Simulation summary

Formula  Symmetry  Case  Theory  Remark  N(E) within ~0.2 eV of E$_F$ [states/eV per atom]
MgSiTe3  R3m, no. 160  -  rev-vdW-DF2  -  0.492
SnCuO2  P4mm  sheet, 1 layer  PBE+D3(BJ)+U  doubtful: the k-mesh, or the interpolation on it, may be too coarse  0.259
ZnSnSb2  R3m  (11-20) surface, 8.9 Å film  PBEsol  doubtful  0.105
Co$_2$ZrSi$_2$  I4/mmm  (100) slab, film thickness 7.4 Å  LDA  -  1.016
ThCoGa$_4$  Cmcm  (110) slab, film thickness 11.9 Å  PBEsol  -  0.501
TaW$_6$  Fmmm  (010) slab, film thickness 9.0 Å  PBEsol  -  0.736
TaMo$_4$  Fmmm  (010) slab, film thickness 4.5 Å  PBE  -  1.094
TiNbRu$_2$  Fm-3m  (110) slab, film thickness 6.6 Å  LDA  doubtful  0.689
InBNSb  P3m1  -  r2SCAN  -  0.114
NbW  Cmmm  (010) slab, film thickness 6.8 Å  PBEsol+SOC  -  1.033
TaW$_5$  P2/m  (100) slab, film thickness 10.9 Å  optB88-vdW  -  0.768
TiVSi$_4$  F222  (110) slab, film thickness 4.0 Å  PBEsol  -  0.675